amorphous phase of InGaZnO4 (270 K/ps quench), O atom (neighbours Zn at 1.93 Å (which has 3 O), Zn at 2.02 Å (4 O), In at 2.10 Å (5 O), In at 2.25 Å (6 O); 2.25 Å from the defect) at an O vacancy (charge +2; the missing O was bonded to 1 In and 3 Zn; nearest metals Zn at 1.9 Å, Zn at 2.1 Å, In at 2.6 Å, Zn at 2.9 Å and Ga at 3.3 Å), 1 eV line broadening, absolute energy scale set by the measured peak of ZnO by LAK with a full core hole on r²SCAN geometries (remark: such values missed their lab check; a learned potential made the glass; includes a lasting rearrangement of the glass) => onset of the O K-edge absorption (where the cross-section reaches 0.25 Mb) 531.88 eV, centroid of the O K-edge absorption (over 528 to 548 eV) 538.33 eV, peak energy of the O K-edge absorption (1st of 4 peaks) 533.3 eV, peak energy of the O K-edge absorption (2nd of 4 peaks) 535.9 eV, peak energy of the O K-edge absorption (3rd of 4 peaks) 537.3 eV, peak energy of the O K-edge absorption (4th of 4 peaks) 542.6 eV